DFT results

| Formula | Symmetry | Theory | Result | experimental value |
|---|---|---|---|---|
| tetragonal indium(II) telluride | I4/mcm | DFT-r2SCAN | density 6.04 g/cm³; energy above competing phases 93 meV/atom; cohesive energy 2.72 eV/atom | density 6.29 g/cm³ (tetragonal) |
| W2Re3 | P42/mnm | DFT-r2SCAN | density 20.03 g/cm³; energy above competing phases 44 meV/atom; cohesive energy 7.68 eV/atom; states at Fermi level 0.60 per eV per atom | density 20 g/cm³ (approximate) |
| hexagonal Ge4 V7 | P63/mmc | DFT-r2SCAN | density 6.89 g/cm³; energy above competing phases 106 meV/atom; cohesive energy 4.70 eV/atom; states at Fermi level 0.55 per eV per atom | - |
| monoclinic Bi23 Mo1 S6 Se30 | Cm | r2SCAN+rVV10 | density 7.08 g/cm³; energy above competing phases 120 meV/atom; cohesive energy 3.08 eV/atom | - |
| orthorhombic Ba2 O5 Sc2 | Pbam | DFT-r2SCAN | density 5.24 g/cm³; energy above competing phases 18 meV/atom; cohesive energy 6.35 eV/atom | - |
| orthorhombic dititanium trioxide | Immm | r2SCAN+U | density 4.23 g/cm³; energy above competing phases -40 meV/atom | Ti2O3 (trigonal, R-3c): density 4.6 g/cm³ |
| hexagonal Ba3 Ca4 Cl2 H12 | P-6 | DFT-r2SCAN | density 3.23 g/cm³; energy above competing phases 56 meV/atom; cohesive energy 3.10 eV/atom | - |
| monoclinic Pt1 W1 | P2/m | DFT-PBEsol | density 20.69 g/cm³; energy above competing phases 122 meV/atom; states at Fermi level 0.64 per eV per atom | - |
| tetragonal H4 Li4 Rh1 | I4/m | DFT-r2SCAN | density 2.81 g/cm³; energy above competing phases -16 meV/atom; cohesive energy 2.80 eV/atom; states at Fermi level 0.12 per eV per atom | density 2.707 g/cm³ (tetragonal, single crystal, single-crystal X-ray diffraction) |
| rocksalt barium monotelluride | - | r2SCAN+rVV10 | density 5.10 g/cm³; energy above competing phases -314 meV/atom; cohesive energy 4.48 eV/atom | density 5.13 g/cm³ (298 K), cohesive energy 707 kJ/mol (heats of formation) |
| CsSc12Hf8B4S18 | Pmm2 | DFT-PBEsol | density 5.84 g/cm³; energy above competing phases 52 meV/atom; states at Fermi level 0.42 per eV per atom | - |
| trigonal In1 Rh12 Sb10 Se13 | P3 | r2SCAN+rVV10 | density 8.40 g/cm³; energy above competing phases 27 meV/atom; cohesive energy 4.38 eV/atom; states at Fermi level 0.19 per eV per atom | - |
| Lu2TiO5 | Cmcm | DFT-r2SCAN | density 7.10 g/cm³; energy above competing phases 74 meV/atom; cohesive energy 7.03 eV/atom | - |
| trigonal F36 Ga8 Gd1 In3 | P3 | DFT-r2SCAN | density 4.47 g/cm³; energy above competing phases 34 meV/atom; cohesive energy 4.34 eV/atom | - |
| tetragonal zinc metaborate | I-4 | DFT-r2SCAN | density 4.32 g/cm³; energy above competing phases 38 meV/atom; cohesive energy 5.92 eV/atom | ZnB2O4 (phase not stated): density 4.2 g/cm³ (single crystal) |
| monoclinic Cl8 Gd1 H32 Li1 N16 Zn2 | P2/m | r2SCAN+rVV10 | density 2.40 g/cm³; energy above competing phases 151 meV/atom; cohesive energy 3.41 eV/atom | - |
| breithauptite (nickel monoantimonide) | - | revTPSS | density 8.77 g/cm³; states at Fermi level 0.53 per eV per atom | density 8.75 g/cm³ (300 K) |
| orthorhombic C3 Hf2 Ta1 | Immm | DFT-r2SCAN | density 13.29 g/cm³; energy above competing phases 2 meV/atom; cohesive energy 8.24 eV/atom; states at Fermi level 0.21 per eV per atom | - |
| cubic As6 Ir6 Mg4 Pt1 | Im-3m | DFT-r2SCAN | density 11.55 g/cm³; energy above competing phases 80 meV/atom; cohesive energy 4.74 eV/atom; states at Fermi level 0.28 per eV per atom | - |
| hexagonal Ir1 Mg1 | P63/mmc | DFT-r2SCAN | density 10.82 g/cm³; energy above competing phases 150 meV/atom; cohesive energy 4.67 eV/atom; states at Fermi level 0.74 per eV per atom | - |
| Mg8Hg3TcTe12 | P1 | r2SCANh | density 4.93 g/cm³; energy above competing phases 78 meV/atom | - |
| hexagonal Mg3 Sc2 Sn3 | P63/mcm | DFT-r2SCAN | density 4.47 g/cm³; energy above competing phases 38 meV/atom; cohesive energy 3.31 eV/atom; states at Fermi level 0.22 per eV per atom | - |
| tetragonal Ac3 As2 Ba2 S3 | I4/mmm | DFT-r2SCAN | density 6.20 g/cm³; energy above competing phases 22 meV/atom; cohesive energy 5.07 eV/atom; states at Fermi level 0.21 per eV per atom | - |
| monoclinic Na1 P7 Si5 W2 | P2/m | DFT-r2SCAN | density 4.27 g/cm³; cohesive energy 4.55 eV/atom | - |